Simulation summary

At the r2SCAN+rVV10 level, Sr6BiSb2As (P2_1/c, No. 14) shows a mean atoms-in-molecules (AIM) charge on Sr of 1.39 e, a mean atoms-in-molecules (AIM) charge on Bi of -2.04 e, a mean atoms-in-molecules (AIM) charge on Sb of -2.10 e and a mean atoms-in-molecules (AIM) charge on As of -2.11 e.

According to r2SCAN+U, Cs3UI6 (P42/m) has a mean atoms-in-molecules (AIM) charge on Cs of 0.84 e, a mean atoms-in-molecules (AIM) charge on U of 1.88 e and a mean atoms-in-molecules (AIM) charge on I of -0.73 e.

At the DFT (r2SCAN) level, CaTi2Pd9 (P4/mmm, No. 123) shows a mean atoms-in-molecules (AIM) charge on Ca of 1.31 e, a mean atoms-in-molecules (AIM) charge on Ti of 1.59 e and a mean atoms-in-molecules (AIM) charge on Pd of -0.50 e.

At the r2SCAN+U level, NaCu2SnF8 (Cmmm, No. 65) shows a mean atoms-in-molecules (AIM) charge on Na of 0.90 e, a mean atoms-in-molecules (AIM) charge on Cu of 1.16 e, a mean atoms-in-molecules (AIM) charge on Sn of 2.82 e and a mean atoms-in-molecules (AIM) charge on F of -0.75 e.

At the DFT (r2SCAN) level, Sr3AgAl3 (C2/m, No. 12) shows a mean atoms-in-molecules (AIM) charge on Sr of 1.28 e, a mean atoms-in-molecules (AIM) charge on Ag of -1.30 e and a mean atoms-in-molecules (AIM) charge on Al of -0.85 e.

According to DFT (r2SCAN), SrCa2Sn (Cmcm, No. 63) has a mean atoms-in-molecules (AIM) charge on Sr of 1.18 e and a mean atoms-in-molecules (AIM) charge on Sn of -2.77 e.

According to r2SCAN+rVV10, C6H9BrINO (P2_1/c, No. 14) has a mean atoms-in-molecules (AIM) charge on C of 0.00 e, a mean atoms-in-molecules (AIM) charge on H of 0.33 e, a mean atoms-in-molecules (AIM) charge on O of -1.23 e, a mean atoms-in-molecules (AIM) charge on N of -1.21 e, a mean atoms-in-molecules (AIM) charge on I of 0.14 e and a mean atoms-in-molecules (AIM) charge on Br of -0.71 e.

At the r2SCAN+rVV10 level, CsTlSiSeS2 (C2/m, No. 12) shows a mean atoms-in-molecules (AIM) charge on Cs of 0.82 e, a mean atoms-in-molecules (AIM) charge on Tl of 0.57 e, a mean atoms-in-molecules (AIM) charge on Si of 2.57 e, a mean atoms-in-molecules (AIM) charge on Se of -1.19 e and a mean atoms-in-molecules (AIM) charge on S of -1.39 e.

According to DFT (r2SCAN), SrAu4Zn2Al (R-3m, No. 166) has a mean atoms-in-molecules (AIM) charge on Sr of 1.45 e, a mean atoms-in-molecules (AIM) charge on Au of -1.07 e, a mean atoms-in-molecules (AIM) charge on Zn of 0.45 e and a mean atoms-in-molecules (AIM) charge on Al of 1.95 e.

According to DFT (r2SCAN), glaserite-type thallium molybdate has a mean atoms-in-molecules (AIM) charge on Tl of 0.82 e, a mean atoms-in-molecules (AIM) charge on Mo of 2.66 e and a mean atoms-in-molecules (AIM) charge on O of -1.07 e.

At the DFT (r2SCAN) level, Ba3InRh2O9 (P6_3/mmc, No. 194) shows a mean atoms-in-molecules (AIM) charge on Ba of 1.62 e, a mean atoms-in-molecules (AIM) charge on In of 2.03 e, a mean atoms-in-molecules (AIM) charge on Rh of 1.68 e and a mean atoms-in-molecules (AIM) charge on O of -1.14 e.

According to DFT (r2SCAN), Co3PtAl4 (P4/mmm) has a mean atoms-in-molecules (AIM) charge on Co of -1.65 e, a mean atoms-in-molecules (AIM) charge on Pt of -3.10 e and a mean atoms-in-molecules (AIM) charge on Al of 2.02 e.

At the DFT (r2SCAN) level, Sr3YSn6 (R-3c) shows a mean atoms-in-molecules (AIM) charge on Sr of 1.35 e, a mean atoms-in-molecules (AIM) charge on Y of 1.56 e and a mean atoms-in-molecules (AIM) charge on Sn of -0.93 e.

According to r2SCAN+rVV10, CaAgBiCl6 (P-31c) has a mean atoms-in-molecules (AIM) charge on Ag of 0.67 e, a mean atoms-in-molecules (AIM) charge on Ca of 1.59 e, a mean atoms-in-molecules (AIM) charge on Bi of 1.74 e and a mean atoms-in-molecules (AIM) charge on Cl of -0.67 e.

According to r2SCAN+U, SrMg2NiF8 (Cmmm) has a mean atoms-in-molecules (AIM) charge on Sr of 1.71 e, a mean atoms-in-molecules (AIM) charge on Mg of 1.80 e, a mean atoms-in-molecules (AIM) charge on Ni of 1.51 e and a mean atoms-in-molecules (AIM) charge on F of -0.85 e.

At the DFT (r2SCAN) level, Mn2NiZn9 (P-1) shows a mean atoms-in-molecules (AIM) charge on Mn of 0.43 e, a mean atoms-in-molecules (AIM) charge on Ni of -0.40 e and a mean atoms-in-molecules (AIM) charge on Zn of -0.05 e.